When TaTiMo2 (Cmmm) is calculated with PET-OMat-S (machine-learned potential), the modulus of rigidity (Hill average) is 45.69 GPa, the Young's modulus (Voigt–Reuss–Hill average) is 127.0 GPa, the isotropic Poisson ratio (VRH) is 0.389, the aggregate compressional wave velocity V_P is 4.874 km/s, the transverse elastic wave velocity in the polycrystal is 2.075 km/s and the Debye temperature (elastic) is 274.5 K.

We ran SevenNet-l3i5+D3(BJ) (machine-learned potential) on Na6OSe2 (P-3m1, #164) and found that its modulus of rigidity (Hill average) is 21.71 GPa, its Young's modulus (Voigt–Reuss–Hill average) is 53.75 GPa, its single-crystal elastic constant C11 is 59.35 GPa, its single-crystal elastic constant C12 is 16.87 GPa, its single-crystal elastic constant C13 is 23.52 GPa and its single-crystal elastic constant C33 is 61.76 GPa.

When AlNbO4 (Cmmm, #65) is calculated with MACE-MPA-0 (machine-learned potential), the modulus of rigidity (Hill average) is 99.05 GPa, the Young's modulus (Voigt–Reuss–Hill average) is 254.6 GPa, the total energy with respect to the I-4m2 structure is -18.40 meV atom⁻¹, the isotropic Poisson ratio (VRH) is 0.285, the aggregate compressional wave velocity V_P is 8.326 km/s and the transverse elastic wave velocity in the polycrystal is 4.563 km/s.

When YSc2AlN4 (Cmmm, #65) is calculated with DFT-PBEsol, the modulus of rigidity (Hill average) is 136.0 GPa, the Young's modulus (Voigt–Reuss–Hill average) is 334.0 GPa, the isotropic Poisson ratio (VRH) is 0.228, the aggregate compressional wave velocity V_P is 8.933 km/s, the transverse elastic wave velocity in the polycrystal is 5.300 km/s and the Debye temperature (elastic) is 780.4 K.

We ran EAM (force field) on Cu2Ag3 (Immm, #71) and found that its modulus of rigidity (Hill average) is 34.44 GPa, its Young's modulus (Voigt–Reuss–Hill average) is 94.16 GPa, its isotropic Poisson ratio (VRH) is 0.367, its aggregate compressional wave velocity V_P is 4.103 km/s, its transverse elastic wave velocity in the polycrystal is 1.881 km/s and its Debye temperature (elastic) is 253.8 K.

We ran MACE-MPA-0 (machine-learned potential) on MgBeZnSe3 (P3m1) and found that its modulus of rigidity (Hill average) is 25.43 GPa, its Young's modulus (Voigt–Reuss–Hill average) is 66.72 GPa, its single-crystal elastic constant C11 is 96.60 GPa, its single-crystal elastic constant C12 is 41.91 GPa, its single-crystal elastic constant C13 is 33.62 GPa and its single-crystal elastic constant C33 is 120.9 GPa.

We ran DFT-PBEsol on ScGa2N3 (Imm2, #44) and found that its modulus of rigidity (Hill average) is 62.56 GPa, its Young's modulus (Voigt–Reuss–Hill average) is 167.2 GPa, its isotropic Poisson ratio (VRH) is 0.336, its aggregate compressional wave velocity V_P is 7.052 km/s and its transverse elastic wave velocity in the polycrystal is 3.503 km/s.

When LiZn2ScSe4 (I-42m, #121) is calculated with DFT-PBEsol, the modulus of rigidity (Hill average) is 13.79 GPa, the Young's modulus (Voigt–Reuss–Hill average) is 37.73 GPa, the single-crystal elastic constant C11 is 58.11 GPa, the single-crystal elastic constant C12 is 42.36 GPa and the single-crystal elastic constant C13 is 40.77 GPa.

When ordered Al0.25Ga0.75Sb0.25As0.75 (Pm, #6) is calculated with PET-OMat-S (machine-learned potential), the modulus of rigidity (Hill average) is 34.93 GPa, the Young's modulus (Voigt–Reuss–Hill average) is 86.34 GPa, the isotropic Poisson ratio (VRH) is 0.236, the Vickers hardness (empirical model) is 5.274 GPa, the aggregate compressional wave velocity V_P is 4.590 km/s and the transverse elastic wave velocity in the polycrystal is 2.699 km/s.

We ran MACE-MPA-0 (machine-learned potential) on Pd2Pt2Al (C2/m, #12) and found that its modulus of rigidity (Hill average) is 43.75 GPa, its Young's modulus (Voigt–Reuss–Hill average) is 121.9 GPa, its isotropic Poisson ratio (VRH) is 0.393, its aggregate compressional wave velocity V_P is 4.237 km/s, its transverse elastic wave velocity in the polycrystal is 1.777 km/s and its Debye temperature (elastic) is 242.1 K.

We ran PET-OMAD-S (machine-learned potential) on ordered KSbS0.5TeSe0.5 (P1, #1) and found that its modulus of rigidity (Hill average) is 5.91 GPa, its Young's modulus (Voigt–Reuss–Hill average) is 15.38 GPa, its isotropic Poisson ratio (VRH) is 0.301, its aggregate compressional wave velocity V_P is 2.233 km/s, its transverse elastic wave velocity in the polycrystal is 1.192 km/s and its Debye temperature (elastic) is 122.0 K.

When BaMgAu2Zn (I-4m2, #119) is calculated with MACE-MPA-0 (machine-learned potential), the modulus of rigidity (Hill average) is 17.82 GPa, the Young's modulus (Voigt–Reuss–Hill average) is 47.31 GPa, the single-crystal elastic constant C11 is 65.19 GPa, the single-crystal elastic constant C12 is 34.90 GPa, the single-crystal elastic constant C13 is 38.50 GPa and the single-crystal elastic constant C33 is 56.78 GPa.

When YIn3Cu4O8 (R-3m, #166) is calculated with PET-OMAD-S (machine-learned potential), the modulus of rigidity (Hill average) is 33.27 GPa, the Young's modulus (Voigt–Reuss–Hill average) is 91.86 GPa, the single-crystal elastic constant C11 is 169.0 GPa, the single-crystal elastic constant C12 is 77.05 GPa, the single-crystal elastic constant C13 is 101.8 GPa and the single-crystal elastic constant C33 is 314.0 GPa.

We ran DFT-PBEsol on Sr2CdO3 (I4/mmm, #139) and found that its modulus of rigidity (Hill average) is 55.92 GPa, its Young's modulus (Voigt–Reuss–Hill average) is 141.3 GPa, its single-crystal elastic constant C11 is 166.6 GPa, its single-crystal elastic constant C12 is 68.18 GPa and its single-crystal elastic constant C13 is 59.18 GPa.

When Sc3Ga (Pm-3m, #221) is calculated with SevenNet-0 (machine-learned potential), the modulus of rigidity (Hill average) is 11.77 GPa, the Young's modulus (Voigt–Reuss–Hill average) is 33.45 GPa, the single-crystal elastic constant C11 is 76.44 GPa, the single-crystal elastic constant C12 is 67.11 GPa, the single-crystal elastic constant C44 is 21.46 GPa and the isotropic Poisson ratio (VRH) is 0.421.

We ran DFT-PBEsol on CsCa2TaO5 (Immm, #71) and found that its modulus of rigidity (Hill average) is 59.75 GPa, its Young's modulus (Voigt–Reuss–Hill average) is 152.9 GPa, its isotropic Poisson ratio (VRH) is 0.280, its aggregate compressional wave velocity V_P is 5.750 km/s and its transverse elastic wave velocity in the polycrystal is 3.181 km/s.

When HfRuI2Br4 (C2/m, #12) is calculated with vdW-DF, the modulus of rigidity (Hill average) is 5.21 GPa, the Young's modulus (Voigt–Reuss–Hill average) is 13.42 GPa, the highest zone-center phonon frequency of the computed cell is 223.6 cm-1 and the isotropic Poisson ratio (VRH) is 0.287.

We ran HSE06+D3(BJ) on CaCd3F4Cl4 (Pm, #6) and found that its modulus of rigidity (Hill average) is 13.70 GPa, its Young's modulus (Voigt–Reuss–Hill average) is 35.76 GPa, its highest zone-center phonon frequency of the computed cell is 368.8 cm-1, its energy of mixing ΔE_mix (reference states: CdFCl and CaFCl, both in space group R-3m) is -4.058 meV atom⁻¹ and its isotropic Poisson ratio (VRH) is 0.305.

When ScRu2GeP (I4mm, #107) is calculated with PET-MAD-S 1.6 (machine-learned potential), the modulus of rigidity (Hill average) is 66.36 GPa, the Young's modulus (Voigt–Reuss–Hill average) is 174.1 GPa, the single-crystal elastic constant C11 is 255.8 GPa, the single-crystal elastic constant C12 is 102.5 GPa, the single-crystal elastic constant C13 is 103.9 GPa and the single-crystal elastic constant C33 is 256.9 GPa.

We ran PET-MAD-S 1.6 (machine-learned potential) on TaWMo2As4 (Pmm2, #25) and found that its modulus of rigidity (Hill average) is 115.2 GPa, its Young's modulus (Voigt–Reuss–Hill average) is 284.6 GPa, its isotropic Poisson ratio (VRH) is 0.235, its aggregate compressional wave velocity V_P is 5.550 km/s, its transverse elastic wave velocity in the polycrystal is 3.266 km/s and its Debye temperature (elastic) is 423.6 K.

We ran PET-OMat-S+D3(BJ) (machine-learned potential) on YScIn2N4 (P2/m) and found that its modulus of rigidity (Hill average) is 94.26 GPa, its Young's modulus (Voigt–Reuss–Hill average) is 239.3 GPa, its isotropic Poisson ratio (VRH) is 0.269, its aggregate compressional wave velocity V_P is 6.611 km/s, its transverse elastic wave velocity in the polycrystal is 3.715 km/s and its Debye temperature (elastic) is 526.8 K.

We ran MACE-MPA-0 (machine-learned potential) on CaSiO2S (P4mm) and found that its modulus of rigidity (Hill average) is 74.65 GPa, its Young's modulus (Voigt–Reuss–Hill average) is 187.7 GPa, its single-crystal elastic constant C11 is 224.7 GPa, its single-crystal elastic constant C12 is 121.6 GPa, its single-crystal elastic constant C13 is 75.23 GPa and its single-crystal elastic constant C33 is 183.8 GPa.

When ZrNbTiN3 (P6_322, #182) is calculated with MACE-MPA-0 (machine-learned potential), the modulus of rigidity (Hill average) is 118.1 GPa, the Young's modulus (Voigt–Reuss–Hill average) is 311.8 GPa, the single-crystal elastic constant C11 is 447.3 GPa, the single-crystal elastic constant C12 is 172.4 GPa, the single-crystal elastic constant C13 is 211.6 GPa and the single-crystal elastic constant C33 is 538.8 GPa.

When CsCdAs (C2/m, #12) is calculated with DFT-PBEsol, the modulus of rigidity (Hill average) is 8.36 GPa, the Young's modulus (Voigt–Reuss–Hill average) is 21.44 GPa, the isotropic Poisson ratio (VRH) is 0.282, the aggregate compressional wave velocity V_P is 2.332 km/s and the transverse elastic wave velocity in the polycrystal is 1.286 km/s.

We ran MACE-MPA-0 (machine-learned potential) on Ti3AuN2 (P6_3/mmc, #194) and found that its modulus of rigidity (Hill average) is 72.12 GPa, its Young's modulus (Voigt–Reuss–Hill average) is 190.2 GPa, its single-crystal elastic constant C11 is 294.4 GPa, its single-crystal elastic constant C12 is 103.0 GPa, its single-crystal elastic constant C13 is 122.3 GPa and its single-crystal elastic constant C33 is 288.0 GPa.

We ran PET-OMat-S (machine-learned potential) on TaNbWMo3 (Pm) and found that its modulus of rigidity (Hill average) is 87.15 GPa, its Young's modulus (Voigt–Reuss–Hill average) is 232.9 GPa, its isotropic Poisson ratio (VRH) is 0.336, its aggregate compressional wave velocity V_P is 5.324 km/s, its transverse elastic wave velocity in the polycrystal is 2.645 km/s and its Debye temperature (elastic) is 346.7 K.

When RhNi4Al5 (P4/mmm, #123) is calculated with PET-OMat-S (machine-learned potential), the modulus of rigidity (Hill average) is 77.51 GPa, the Young's modulus (Voigt–Reuss–Hill average) is 200.8 GPa, the single-crystal elastic constant C11 is 224.9 GPa, the single-crystal elastic constant C12 is 128.8 GPa, the single-crystal elastic constant C13 is 138.0 GPa and the single-crystal elastic constant C33 is 213.1 GPa.

When CuAl2SeTe3 (P1, #1) is calculated with MACE-MPA-0 (machine-learned potential), the modulus of rigidity (Hill average) is 11.08 GPa, the Young's modulus (Voigt–Reuss–Hill average) is 28.98 GPa, the isotropic Poisson ratio (VRH) is 0.307, the aggregate compressional wave velocity V_P is 2.906 km/s, the transverse elastic wave velocity in the polycrystal is 1.532 km/s and the Debye temperature (elastic) is 165.8 K.

When Y3LuO6 (P3m1) is calculated with MACE-MPA-0 (machine-learned potential), the modulus of rigidity (Hill average) is 46.69 GPa, the Young's modulus (Voigt–Reuss–Hill average) is 126.9 GPa, the single-crystal elastic constant C11 is 254.3 GPa, the single-crystal elastic constant C12 is 144.2 GPa, the single-crystal elastic constant C13 is 104.1 GPa and the single-crystal elastic constant C33 is 177.1 GPa.

We ran PET-OMAD-S (machine-learned potential) on ScAgSe2 (P-42_1m, #113) and found that its modulus of rigidity (Hill average) is 31.57 GPa, its Young's modulus (Voigt–Reuss–Hill average) is 80.96 GPa, its single-crystal elastic constant C11 is 100.5 GPa, its single-crystal elastic constant C12 is 41.96 GPa, its single-crystal elastic constant C13 is 49.73 GPa and its single-crystal elastic constant C33 is 76.63 GPa.

When full-Heusler Ba2AuSb is calculated with DFT-PBEsol, the modulus of rigidity (Hill average) is 18.91 GPa, the Young's modulus (Voigt–Reuss–Hill average) is 48.47 GPa, the single-crystal elastic constant C11 is 66.92 GPa, the single-crystal elastic constant C12 is 21.99 GPa and the single-crystal elastic constant C44 is 16.85 GPa.

We ran PET-MAD-S 1.6 (machine-learned potential) on ordered Mg0.5Cd0.5PbP2 (I-4, #82) and found that its modulus of rigidity (Hill average) is 22.69 GPa, its Young's modulus (Voigt–Reuss–Hill average) is 59.98 GPa, its single-crystal elastic constant C11 is 73.72 GPa, its single-crystal elastic constant C12 is 47.38 GPa, its single-crystal elastic constant C13 is 46.87 GPa and its single-crystal elastic constant C33 is 74.63 GPa.